[LDA] SrCoO6Br in P312, No. 149, uniaxial strain ∥ [0001]: +1%, transverse dimensions constant: calculated minimum direct band gap = 1.001 eV
[r²SCANh] Ba3SiO in Imma, at 3 GPa: calculated minimum direct band gap = 0.461 eV